TaCuGe24Si32P6 [P1] by r2SCAN meta-GGA → mass per unit volume 3.81 g cm⁻³, energy above the convex hull of competing phases 119 meV per atom, cohesive energy 4.24 eV per atom
BiTeO4 [Cc] by r2SCAN meta-GGA → average volume per atom 14 Å^3/atom